non-crystalline InGaZnO4 formed by cooling at 270 kelvin per picosecond, O atom (bonded to 2 In, 1 Ga and 1 Zn; 3.47 Å from the defect) at an O vacancy holding one H (charge +1; as H on metal; the missing O was bonded to 2 In and 2 Ga; nearest metals Ga at 1.9 Å, In at 2.2 Å, Ga at 2.6 Å, In at 2.8 Å and In at 3.5 Å); HSE06 on r²SCAN geometries (remark: such values missed their lab check; a learned potential made the glass); ¹⁷O quadrupole coupling C_Q (eQV_zz/h): -2.88 MHz